Computed values

## VAu2 [Cmcm, No. 63]
r2SCAN results
N(E) within ~0.4 eV of EF: 0.691 states/eV per atom
spin polarization near the Fermi level: 54.26 %
largest on-site spin moment: 1.955 μ_B

## ordered Ir3In0.5Al0.5 [P4/mmm, No. 123], Au_Ir (next to 4 In and 8 Ir), substituted fraction x = 1/24
r²SCAN-L results
N(E) within ~0.4 eV of EF: 0.951 states/eV per atom